Computed values

La3Zn8In3 [C2/m]; BEEF-vdW; mean density of states in a window of roughly ±0.4 eV centred on E_F: 0.561 states/eV per atom
silver tetracyanoborate [P-43m], Pt_B defect, 1-in-4 replacement; PBE0; theoretical largest gap near E_F: 4.955 eV; theoretical HOMO-LUMO energy gap ΔE_HL: 0.000 eV; total magnetization of the cell: 1 μB; highest spin moment of any atom: 0.137 μB
ZrMo3Hf2Ta2C4N4 [C2/m]; HSE06; mean density of states in a window of roughly ±0.4 eV centred on E_F: 0.269 states/eV per atom
GaAl3P3As [P3m1]; PBEsol; cell volume per atom: 21 A^3/atom
YIrO4 [P21/c]; r2SCAN; lattice constant a: 7.548 Å; unit-cell parameter b: 5.302 Å; lattice constant c: 7.321 Å; ρ: 7.922 g/cm3; average nearest-neighbor distance ⟨d_NN⟩: 1.986 Å; interaxial angle β in the conventional cell: 99.04 deg
Nb8Ru [I4/mmm]; PBEsol; single-crystal elastic constant C33: 311.7 GPa; single-crystal elastic constant C44: 47.08 GPa; VRH Poisson's ratio: 0.367; polycrystalline longitudinal elastic wave velocity v_l: 5.513 km s⁻¹; isotropic aggregate V_S: 2.526 km s⁻¹; Debye temperature from elastic constants: 329.9 K
MgZnS2 [Pna21], O_S defect (site 2 of 2), 1-in-16 replacement; r2SCAN; ΔE_sub: -1.2 eV
Sc4AuAg2In [R-3m], neutral v_Au defect, 32-atom supercell, referenced to the pure elements; HSE06 (remark: doubtful: it includes the strain energy of another functional's geometry); energy of formation: 2.8 eV
Sc2Au2Zn3, (100) film, about 9 Å thick (on the ordered crystal's own axes), with Cu for the outermost Au; HISS; work function Φ: 3.6 eV
Hf2InN [R-3m], S substituting for N, 1 in 7; WC; mean density of states in a window of roughly ±0.4 eV centred on E_F: 0.386 states/eV per atom
Ru3Co2Ni [P3m1], (11-20) surface, 5.3 Å film; r2SCAN (remark: doubtful); mean density of states in a window of roughly ±0.2 eV centred on E_F: 1.003 states/eV per atom; spin polarisation near the Fermi level: -36.73 %; highest spin moment of any atom: 2.111 μB
K2AgAuSe2 [Amm2]; HISS; theoretical electronic band gap: 0.9 eV
(100) FeCuAl surface [P4/nmm], d_slab = 7.3 Å; PET-OMat-S (machine-learned potential); γ_surf: 2.0 J/m2
La2PdO2 [I4/mmm], (100) surface, 5.9 Å film; r2SCAN+D3(BJ)-ATM; work function Φ: 2.7 eV
TbIr2Si2 [P4/nmm], (100) surface, 6.1 Å film; optPBE-vdW; work function Φ: 4.3 eV
beta-Ti3Au [Pm-3n], Rh_Au defect, 1-in-8 replacement; r2SCAN; mean density of states in a window of roughly ±0.4 eV centred on E_F: 1.060 states/eV per atom